According to DFT-PBEsol, a neutral Ta vacancy (VTa) in WC-type TaN (36-atom supercell) has a density of states within about 0.4 eV of the Fermi level of 0.195 states/eV per atom.

At the DFT-PBEsol level, cubic antiperovskite MgCNi$_{3}$ (remark: doubtful) shows a density of states within about 0.4 eV of the Fermi level of 0.665 states/eV per atom.

According to DFT-r2SCAN, Ba2MgInSiGe in Cm has a volume of 31.2 Å³/atom.

According to DFT-PBEsol, monoclinic In2GaAlSb3As in Cm, monoclinic has an energy of mixing from In2GaAlSb4 and In2GaAlAs4 in the Cm structure of 3.319 meV/atom.

At the revPBE level, an Al-for-Si substitution (AlSi) (site 4 of 8) in trigonal SnGe$_{3}$Si$_{8}$ in P3m1 (sublattice concentration 1/24) (remark: doubtful: it includes the strain energy of another functional's geometry) shows a substitution energy of 0.29 eV.

At the DFT-PBEsol level, normal spinel Mg2SnO4 in Fd-3m shows a bulk modulus of 152 GPa.

According to HSE06@PBE, a free-standing 2D crystal of monoclinic PtHf$_{4}$S$_{8}$Se$_{2}$ in Cm (1-layer) has a computed smallest direct gap of 1.780 eV.

According to DFT-HSE06, Cl substituting for Se in Mo2SeTe3 in P-6m2 (1 in 6) (remark: doubtful: the step to a band edge, which was taken from another method's bands, may not hold here) has a computed gap between filled and empty levels of 0.000 eV.

According to DFT-PBEsol, the (11-20) surface of Ta2Nb2C3 in R3m (7.8 Å film) has a surface energy of 3.60 J/m2.

According to PW91, the (0 0 1) facet of face-centered cubic Ni (3.5 Å thick layer) has a net magnetic moment of 0.68 μB/atom.

According to DFT-PBE, the (11-20) surface of MgCd3S2Te2 in R3m (8.7 Å film) has an ionization energy of 5.57 eV.

According to DFT-PBEsol, a neutral Sn vacancy (site 1 of 2) in SnSiGe2 in R3m (32-atom cell, from the pure elements) (remark: doubtful: it includes the strain energy of another functional's geometry) has a formation energy of 1.01 eV.